Simulation summary

migration of the Rh self-interstitial along the Σ5 (310)[001] STGB in CsCl-type RhAl | RPBE (remark: not checked against measurements) | point-defect segregation energy from bulk RhAl (negative if exothermic): -5.98 eV